monoclinic InLuO3 [P21/m] | r2SCAN+D3(BJ) | calculated band gap 2.63 eV